First-principles data

Crystal	Case	Method	Remark	Enthalpy at 298 K with respect to the infinitely separated reactants [kJ mol⁻¹]
reactant complex of the gas-phase abstraction Cu(Me-amd) + Cl → Cu(CH3NC(CH3)NCH2) + HCl	doublet; Me-amd: N,N'-dimethylacetamidinate	PBE0-D3(BJ)//ωB97X-D3(BJ)	not checked against measurements	-339.3
the reactant complex of the gas-phase insertion RhH(CO)4 + SiHCl → Rh(SiH2Cl)(CO)4	singlet	ωB97M-V//ωB97X-D3(BJ)	not checked against measurements	-35.8
reactant complex of the gas-phase insertion NbH3Cp2 + SiCl2 → NbH2(SiHCl2)Cp2	2S+1 = 1	PBE0-D3(BJ)//ωB97X-D3(BJ)	not checked against measurements	-93.6
pre-reaction complex of the gas-phase silylation MoI4 + SiH2Cl2 → Mo(SiHCl2)I3 + HI	triplet multiplicity	ωB97M-V//ωB97X-D3(BJ)	not checked against measurements	-10.8
entrance-channel complex of the protolysis ScCl3(g) + CH3C(O)OH(g) → Sc(CH3C(O)O)Cl2(g) + HCl(g)	2S+1 = 1	PW6B95-D3(BJ)//ωB97X-D3(BJ)	not checked against measurements	-159.3
reactant complex (RC) of the protolysis Al(CH3)(NH2)Cl(g) + NH3(g) → Al(NH2)2Cl(g) + CH4(g)	2S+1 = 1	r²SCAN-D4//ωB97X-D3(BJ)	not checked against measurements	-105.9
complex of Ga(CH2)(CH3)2 with NH3 produced in the gas-phase abstraction reaction between Ga(CH3)3 and NH2	doublet state	ωB97M-V//ωB97X-D3(BJ)	not checked against measurements	-96.7
product complex (PC) for the ligand exchange InCl3(g) + GeH4(g) → InHCl2(g) + GeH3Cl(g)	2S+1 = 1	PBE0-D3(BJ)//ωB97X-D3(BJ)	not checked against measurements	-24.1
product complex (PC) for the ligand exchange InF3(g) + SiH2Cl2(g) → InHF2(g) + SiHCl2F(g)	2S+1 = 1	PBE0-D3(BJ)//ωB97X-D3(BJ)	not checked against measurements	-162.5
reactant complex (RC) of the protolysis RhCl3(g) + CH3CH2OH(g) → Rh(CH3CH2O)Cl2(g) + HCl(g)	2S+1 = 1	r²SCAN-D4//ωB97X-D3(BJ)	not checked against measurements; a ground state's spin is unsure	-107.8
reactant complex of the gas-phase protolysis Ir(EtCp)(CO)2 + HCOOH → Ir(HCOO)(CO)2 + EtCpH	singlet; EtCpH: 1-ethylcyclopentadiene	PW6B95-D3(BJ)//ωB97X-D3(BJ)	not checked against measurements	-33.6
reactant complex (RC) of the protolysis Zr(CH3O)Cl3(g) + CH3OH(g) → Zr(CH3O)2Cl2(g) + HCl(g)	2S+1 = 1	r²SCAN-D4//ωB97X-D3(BJ)	not checked against measurements	-77.2
product complex (PC) for the ligand exchange MoOF4(g) + TiCl4(g) → MoOClF3(g) + TiCl3F(g)	2S+1 = 1	ωB97M-V//ωB97X-D3(BJ)	not checked against measurements	-44.4
reactant complex (RC) of the protolysis Al(CH3)3(g) + CH3SH(g) → Al(CH3S)(CH3)2(g) + CH4(g)	2S+1 = 1	r²SCAN-D4//ωB97X-D3(BJ)	not checked against measurements	-60.1
the reactant complex of the gas-phase protolysis MoO(NH2)3Cl + NH3 → MoO(NH2)4 + HCl	singlet	PW6B95-D3(BJ)//ωB97X-D3(BJ)	not checked against measurements	-29.9
product complex of the gas-phase protolysis Sc(Me-amd)Cp2 + HCl → ScCp2Cl + HMe-amd	singlet; HMe-amd: N,N'-dimethylacetamidine, Me-amd: N,N'-dimethylacetamidinate	PBE0-D3(BJ)//ωB97X-D3(BJ)	not checked against measurements	-138.5
the reactant complex of the gas-phase oxidative addition Pt(CH3)2(CO) + H2O → PtH(CH3)2(OH)(CO)	singlet	r²SCAN-D4//ωB97X-D3(BJ)	not checked against measurements	-63.1
prereaction complex for the ligand exchange InHCl2(g) + BH3(g) → InH2Cl(g) + BH2Cl(g)	2S+1 = 1	r²SCAN-D4//ωB97X-D3(BJ)	not checked against measurements	-109.5
reactant complex of the gas-phase reaction RuCp2 + Si(NH2)(OSiH3)3 → Ru(NH2)Cp + Si(OSiH3)3(cyclo[CHCHCHCHCH])	singlet; second reactant: a molecular model of an amino group on oxide; surface modeled: silicon oxynitride	ωB97M-V//ωB97X-D3(BJ)	not checked against measurements	-33.7
the reactant complex of the gas-phase protolysis RuOF4 + CH3CH(CH3)OH → RuO(CH3CH(CH3)O)F3 + HF	singlet	ωB97M-V//ωB97X-D3(BJ)	not checked against measurements	-66.2
the reactant complex of the gas-phase ligand exchange MoH2Cl2 + AlH3 → MoH3Cl + AlH2Cl	triplet	PBE0-D3(BJ)//ωB97X-D3(BJ)	not checked against measurements	-145.9
intermediate of the gas-phase ligand exchange Nb((CH3)3CN)(N(CH3)2)3 + SiH2I2 → Nb((CH3)3CN)(N(CH3)2)2I + SiH2IN(CH3)2	total spin 0, having both the existing and the new bonds	PBE0-D3(BJ)//ωB97X-D3(BJ)	not checked against measurements	-51.2
pre-reaction complex of the gas-phase silylation ScBr3 + SiHCl3 → Sc(SiCl3)Br2 + HBr	2S+1 = 1	ωB97M-V//ωB97X-D3(BJ)	not checked against measurements	-60.0
reactant complex of the gas-phase ligand exchange Ni(acac)2 + Al(CH3)3 → Ni(acac)(CH3) + Al(acac)(CH3)2	triplet; acac: acetylacetonate	PBE0-D3(BJ)//ωB97X-D3(BJ)	not checked against measurements; a ground state's spin is unsure	-102.5
pre-reaction complex of the gas-phase insertion ScBr3 + SiF2 → Sc(SiBrF2)Br2	2S+1 = 1	PBE0-D3(BJ)//ωB97X-D3(BJ)	not checked against measurements	-113.1
intermediate in the homogeneous gas-phase conversion of Ta(NH2)Br4 and NH3 into Ta(NH2)2Br3 and HBr via protolysis	singlet PES, new Ta–N bond alongside the initial H–N bond, without any other reacting bonds	PW6B95-D3(BJ)//ωB97X-D3(BJ)	not checked against measurements	21.6
initial complex formed between Ru(C6H6) and SiHCl3 in the gas phase before the oxidative-addition step that yields RuH(SiCl3)(C6H6)	triplet multiplicity	ωB97M-V//ωB97X-D3(BJ) (ωB97X-V for some structures)	not checked against measurements	-15.8
reactant complex of the gas-phase abstraction Ru(Me-amd)2(CO)2 + CH3 → Ru(CH3NC(CH3)NCH2)(Me-amd)(CO)2 + CH4	doublet; Me-amd: N,N'-dimethylacetamidinate	ωB97M-V//ωB97X-D3(BJ)	not checked against measurements	-5.2
reactant complex of the gas-phase reaction Ru(C2H5)Cp(CO)2 + Si(OH)(OSiH3)3 → Ru(OSi(OSiH3)3)Cp(CO)2 + C2H6	singlet; second reactant: a molecular model of a lone silanol; surface modeled: silica	PW6B95-D3(BJ)//ωB97X-D3(BJ)	not checked against measurements	-31.3
the reactant complex of the gas-phase ligand exchange ZrHCl3 + BH3 → ZrH2Cl2 + BH2Cl	singlet	ωB97M-V//ωB97X-D3(BJ)	not checked against measurements	-206.4
product complex of the gas-phase protolysis Cu(P(CH3)3)Cp + HCOOH → Cu(P(CH3)3)(HCOO) + CpH	2S+1 = 1	r²SCAN-D4//ωB97X-D3(BJ)	not checked against measurements	-57.8
gas-phase ligand-exchange intermediate (reactants Co(CH2CHCH2)(CO)3 + AlI3, products CoI(CO)3 + Al(CH2CHCH2)I2)	total spin 0, having both the existing and the new bonds	PBE0-D3(BJ)//ωB97X-D3(BJ) (ωB97X-V for some structures)	not checked against measurements	-50.8